DFT results

ordered AlAs0.75Sb0.25 (R3m), ε_[0001] = -2%, uniaxial by LAK => hole effective mass (harmonic mean over directions) 0.286 m₀, strain energy per atom 4.208 meV atom⁻¹, uniaxial stress (tension positive) -2.667 GPa
CuIn2S4 (P63mc) by rev-vdW-DF2 => density of electronic states g(E) within roughly 0.4 eV on either side of the Fermi level 0.477 states/eV per atom, spin polarization near the Fermi level -5.30 %, highest spin moment of any atom 0.052 μ_B
SrSnZr2O6 (R3) by HSE06+BSE => Eb^exc of the direct-exciton ground state 0.476 eV, lowest optically allowed excitonic transition energy 3.752 eV, n_BSE(589 nm) 2.225
CoNi5 (P4/mmm), +1.5% biaxial strain in the (001) plane by GGA-PBEsol => cell volume per atom 10.5 Å³ per atom
Al3Y9SO2 (P-3m1), ε_[0001] = +1.5%, uniaxial by r²SCAN => cell volume per atom 23.0 Å³ per atom
V2NiB2 (Pnnm) by GGA-PBE => highest spin moment of any atom 0.000 μ_B
Ir2Nb3Zr3 (Pmm2), applied [100]–[001] shear of +3.38% by SOGGA11 => density of electronic states g(E) within roughly 0.2 eV on either side of the Fermi level 0.855 states/eV per atom
Zn3STe2 (Imm2) by EV93 => CBM effective mass 0.17 m₀
SrCsSb (P63/mmc) by HSE => theoretical minimum direct band gap 1.443 eV, hole effective mass (harmonic mean over directions) 0.173 m₀
Cu2Rh4HfSi (P4/mmm) by MACE-MPA-0 (machine-learned potential) => G_VRH 76.70 GPa, aggregate Young's modulus Y (VRH) 205.9 GPa, second-order elastic constant C11 319.3 GPa, second-order elastic constant C12 145.1 GPa, second-order elastic constant C13 196.3 GPa, second-order elastic constant C33 244.0 GPa
TlY2RbSe4 (P-6m2), +2% biaxial strain parallel to (11-20) by r²SCAN => theoretical minimum direct band gap 2.979 eV
MnCoPd2Ni2 (P2/m), -0.75% uniaxial strain along [010] by HISS (remark: doubtful: the cell isn't fully relaxed) => density of electronic states g(E) within roughly 0.2 eV on either side of the Fermi level 0.302 states/eV per atom, spin polarization near the Fermi level -37.88 %, highest spin moment of any atom 4.261 μ_B, strain energy per atom -1.992 meV atom⁻¹, uniaxial stress (tension positive) -1.027 GPa
W2NbS8 (P-3m1) by rev-vdW-DF2 => ρ_calc 4.544 g/cm3, mean NN distance 2.211 Å, lattice constant a 7.144 Å, unit-cell parameter c 5.929 Å, average distance from the Nb site to its 6 nearest neighbors 2.433 Å
LiNa2AgO2 (I4/mmm) by GGA-PBEsol (remark: without LO-TO splitting) => highest-frequency Γ mode without LO–TO splitting 768 cm-1
TaTiZr2S8 (P-3m1) by r²SCAN+D3(BJ) => ρ_calc 4.422 g/cm3, mean NN distance 2.503 Å, lattice constant a 3.531 Å, unit-cell parameter c 23.23 Å, average distance from the Ta site to its 6 nearest neighbors 2.498 Å
InFe2Y2 (Cmmm), +0.8% biaxial strain parallel to (010) by HSE => density of electronic states g(E) within roughly 0.2 eV on either side of the Fermi level 0.522 states/eV per atom, strain energy per atom 1.358 meV atom⁻¹, average in-plane stress (tensile positive) 1.177 GPa